First-principles data

We ran r2SCAN+rVV10 on CeSI (cerium iodosulfide) (Pbca) (temperature: 300 K) and found that its 50% quantile of the κ$_L$-weighted phonon frequency distribution for a 100 nm grain size is 50 cm-1 and its 90% quantile of the κ$_L$-weighted phonon frequency distribution for a 100 nm grain size is 212 cm-1. We ran HSE06 + spin-orbit coupling on n-type conduction in ZnSnSbP (Cc) and found that its peak thermoelectric power factor per relaxation time at room temperature for a thermopower magnitude of 100 μV/K or more is 7.2 ×10¹⁰ W/(m K² s) and its peak thermoelectric power factor per relaxation time at 600 K for a thermopower magnitude of 100 μV/K or more is 52 ×10¹⁰ W/(m K² s). We ran r²SCAN on Sr$_2$MnHfS$_5$ (Cmc2$_1$) (temperature: 300 K) and found that its median free path of the heat carriers is 16 nm, its median group velocity of heat-carrying phonons is 1.9 km/s and its median τ of heat-carrying phonons is 8.5 ps. When holes in Li2P2S6 (C2/m) is calculated with HSE06 + spin-orbit coupling, the absolute Seebeck coefficient S(T = 600 K) at doping level N = 1e+18 cm⁻³ is 698 uV/K, the absolute Seebeck coefficient S(T = 600 K) at doping level N = 1e+19 cm⁻³ is 500 uV/K, the absolute Seebeck coefficient S(T = 600 K) at doping level N = 1e+20 cm⁻³ is 309 uV/K and the absolute Seebeck coefficient S(T = 600 K) at doping level N = 1e+21 cm⁻³ is 144 uV/K.